iridium thermal ALD on the Ir(111) surface by alternating Ir(CH2CHCH2)3 and O2 pulses, doses: 10 Pa for 2 s then 100 Pa for 10 s, with 5 s purges / a mean-field microkinetic model on optB88-vdW//rev-vdW-DF2 (worse than guessing on published processes) (remark: this model missed its lab check; the precursor already loosens a ligand as it lands; the model has no sink for the precursor's carbon, so any that stays limits growth; no growth of Ir, with solid IrO2 favoured; that may be false, as this functional puts deposition too far uphill) / net Ir growth per cycle (100 °C): 0.13 atoms/nm²